Calculations on SiCl3N(C(CH3)(NCH(CH3)2))(CH(CH3)2)(ad) on the (111) face of NiSi ending in a mixed Ni–Si layer with rev-vdW-DF2 (remark: a lower, chelated state may have been missed) yield a nearest-neighbour C_ads–Si_surf distance of 2.04 Å, a nearest-neighbour N_ads–Si_surf distance of 1.80 Å, a d_max(C-C) within the adsorbate of 1.54 Å, a largest C-N bond length inside the adsorbate of 1.50 Å, a r(N–Si) within the adsorbate of 1.73 Å and a largest Si-Cl bond length inside the adsorbate of 2.07 Å.
With rev-vdW-DF2, we obtain for HCO* on the Si-terminated hexagonal MoSi2(10-11) surface a nearest-neighbour C_ads–Si_surf distance of 1.89 Å, a nearest-neighbour C_ads–Mo_surf distance of 2.34 Å, a nearest-neighbour O_ads–Si_surf distance of 1.78 Å, a nearest-neighbour O_ads–Mo_surf distance of 2.32 Å, a r(C–H) within the adsorbate of 1.10 Å and a r(C–O) within the adsorbate of 1.48 Å.
With rev-vdW-DF2, we obtain for Pt(CH3)3Cp adsorbed on Si-terminated PtSi(011) (axes b < a < c) a nearest-neighbour C_ads–Si_surf distance of 2.12 Å, a largest Pt-C bond length inside the adsorbate of 2.36 Å and a d_max(C-C) within the adsorbate of 1.48 Å.
With rev-vdW-DF2, we obtain for CH3C(CH2)(CH3)N adsorbed on Si-terminated t-WSi2(112) a nearest-neighbour C_ads–Si_surf distance of 1.94 Å, a nearest-neighbour N_ads–Si_surf distance of 1.83 Å, a nearest-neighbour N_ads–W_surf distance of 2.22 Å, a d_max(C-C) within the adsorbate of 1.55 Å and a r(C–N) within the adsorbate of 1.54 Å.
With r²SCAN+rVV10, we obtain for 3-hexyne adsorbed on dried amorphous SiO2, with strained, exposed Si and 1.4 free OH per nm² (coverage 0.69 per nm², intact) (remark: one small patch, and a learned potential made the glass; the surface is metastable, as it has a lower form; at best metastable, as a reacted form is lower in r2SCAN+rVV10) a shortest interfacial C-Si bond, adsorbate C to substrate Si of 2.41 Å and a largest change in C–C bond distance upon adsorption of 0.012 Å.
Calculations on Co/Si-terminated CoSi2(110) with adsorbed C2H4 with rev-vdW-DF2 yield a nearest-neighbour C_ads–Si_surf distance of 1.92 Å, a r(C–H) within the adsorbate of 1.10 Å and a C–C bond distance in the adsorbate of 1.53 Å.
Calculations on CH3CCH2 adsorbed on the (111) facet of NiSi2 with Si as the terminating layer with rev-vdW-DF2 yield a nearest-neighbour C_ads–Si_surf distance of 1.90 Å, a largest C-H bond length inside the adsorbate of 1.10 Å and a d_max(C-C) within the adsorbate of 1.50 Å.
Calculations on cyclo[CH2CH2CH2CH2CHCH] adsorbed on Si/Ti-terminated C54-TiSi2(131) (axes a < b < c) with rev-vdW-DF2 yield a nearest-neighbour C_ads–Si_surf distance of 1.95 Å, a nearest-neighbour C_ads–Ti_surf distance of 2.63 Å, a nearest-neighbour H_ads–Ti_surf distance of 2.04 Å, a r(C–H) within the adsorbate of 1.15 Å and a d_max(C-C) within the adsorbate of 1.54 Å.
With rev-vdW-DF2, we obtain for CH3C adsorbed on Si-terminated Mo5Si3(110) a nearest-neighbour C_ads–Si_surf distance of 2.00 Å, a nearest-neighbour C_ads–Mo_surf distance of 2.09 Å, a C–C bond distance in the adsorbate of 1.51 Å and a r(C–H) within the adsorbate of 1.10 Å.
Calculations on CH3 adsorbed on Co/Si-terminated CoSi(100) precovered with 7.7 O per nm² (1.17 nm² cell) with rev-vdW-DF2 (remark: the surface itself rearranges; the layer rearranges into a lower form than its reference; the layer has a lower arrangement that the search missed) yield a nearest-neighbour C_ads–Si_surf distance of 1.89 Å, a nearest-neighbour C_ads–Co_surf distance of 2.34 Å and a largest C-H bond length inside the adsorbate of 1.14 Å.
Calculations on CHOH adsorbed on the (10-12) facet of TaSi2 with Si as the terminating layer with rev-vdW-DF2 (remark: the surface itself rearranges) yield a nearest-neighbour C_ads–Si_surf distance of 1.89 Å, a nearest-neighbour C_ads–Ta_surf distance of 2.44 Å, a nearest-neighbour O_ads–Ta_surf distance of 2.16 Å, a r(C–H) within the adsorbate of 1.10 Å, a r(C–O) within the adsorbate of 1.47 Å and a r(O–H) within the adsorbate of 1.00 Å.
With rev-vdW-DF2, we obtain for CH2C(C)CHCHC on the Sc/Si-terminated ScSi(010) surface (c < a < b setting) a nearest-neighbour C_ads–Si_surf distance of 1.96 Å, a nearest-neighbour C_ads–Sc_surf distance of 2.12 Å and a d_max(C-C) within the adsorbate of 1.47 Å.
With rev-vdW-DF2, we obtain for star-C4 adsorbed on Si-terminated Mo3Si(110) (star-C4: three bare carbon atoms around a fourth) (remark: the surface itself rearranges) a nearest-neighbour C_ads–Si_surf distance of 1.86 Å, a nearest-neighbour C_ads–Mo_surf distance of 1.99 Å and a d_max(C-C) within the adsorbate of 1.52 Å.
Calculations on adsorbed CH3CH2CH2CH on the Ru/Si-terminated (110) surface of CsCl-type RuSi with rev-vdW-DF2 yield a nearest-neighbour C_ads–Si_surf distance of 1.86 Å, a nearest-neighbour C_ads–Ru_surf distance of 2.18 Å, a nearest-neighbour H_ads–Ru_surf distance of 1.85 Å, a r(C–H) within the adsorbate of 1.19 Å and a d_max(C-C) within the adsorbate of 1.54 Å.
Calculations on CCCCC adsorption on Ni-terminated δ-Ni2Si(100), axes ordered b < a < c with rev-vdW-DF2 yield a nearest-neighbour C_ads–Si_surf distance of 1.84 Å, a nearest-neighbour C_ads–Ni_surf distance of 2.01 Å and a d_max(C-C) within the adsorbate of 1.32 Å.
With rev-vdW-DF2, we obtain for CHCHCHCHCH on Si-terminated RhSi(011) in the MnP structure, indexed with b < a < c a nearest-neighbour C_ads–Si_surf distance of 1.87 Å, a nearest-neighbour C_ads–Rh_surf distance of 2.23 Å and a d_max(C-C) within the adsorbate of 1.49 Å.